We ran r²SCAN on Y3Rh (space group Cmcm) and found that its states at the Fermi level is 1.00 per eV per atom.
When hexagonal Al9 Ca1 Fe1 (space group P63/mmc) is calculated with r²SCAN, the states at the Fermi level is 0.29 per eV per atom.
We ran r²SCAN+rVV10 on tetragonal Bi1 Sc1 Sr1 (space group I4/mmm) and found that its states at the Fermi level is 0.66 per eV per atom.
When monoclinic Nb1 Pt2 Se3 (space group P21/m) is calculated with r²SCAN+rVV10, the states at the Fermi level is 0.39 per eV per atom.
We ran r²SCAN on In2Sn (space group C2/m) and found that its states at the Fermi level is 0.44 per eV per atom.
When Lu5Tl3 (space group P63/mcm) is calculated with r²SCAN, the states at the Fermi level is 0.98 per eV per atom.
When hexagonal Si1 V3 Zr2 (space group P63/mmc) is calculated with r²SCAN, the states at the Fermi level is 0.63 per eV per atom.
When hexagonal Fe1 Sc6 Te2 (space group P-62m) is calculated with r²SCAN, the states at the Fermi level is 0.84 per eV per atom.